First-principles data

| Compound | Space group | Theory | Result |
|---|---|---|---|
| LaZn5 | P6/mmm | DFT-PBEsol | density of states N(E) averaged over approximately E_F ± 0.2 eV 0.386 states/eV per atom |
| orthorhombic PtPdSi₂ | Pmn2₁ | DFT-PBEsol | density of states N(E) averaged over approximately E_F ± 0.2 eV 0.226 states/eV per atom |
| A15 V₃Au | Pm-3n | DFT-PBE | density of states N(E) averaged over approximately E_F ± 0.2 eV 1.777 states/eV per atom |
| rock-salt TaC | Fm-3m | DFT-r2SCAN | density of states N(E) averaged over approximately E_F ± 0.2 eV 0.303 states/eV per atom; mean Fermi velocity ⟨v_F⟩ 9.990 10⁵ m/s |